Computed values

Within r2SCAN, Li3Nd3Mo2O12 (space group #230) is found to have a density of 5.75 g/cm³ and an energy above competing phases of 9 meV/atom.
A (221)-oriented surface of CsCl-type AgCd was studied in r2SCAN, where its surface energy equals 0.93 J/m2.
Within r2SCAN+U, Li2NiMn(PO4)2 (space group #11) is found to have a largest atomic moment of 4.22 μB, a magnetisation of 0.00 T and a lead of parallel spins over the best other order of -14 meV per magnetic atom.
A (101)-oriented surface of LaPdSn (space group #62) was studied in r2SCAN+rVV10, where its work function equals 2.87 eV.